Formula & Space group & Method & ΔE$_f$ [eV per atom] \\
\hline
Rb$_7$H$_5$S & Cmcm, #63 & r²SCAN+rVV10 & -0.47 \\
rubidium hexachloroantimonate(V) & C2/c, #15 & r²SCAN+rVV10 & -1.36 \\
MgNiNpO$_6$ & C2/c, #15 & r²SCAN+U & -2.11 \\
RbMg$_4$Sb$_2$As & P4/mmm, #123 & r²SCAN+rVV10 & -0.66 \\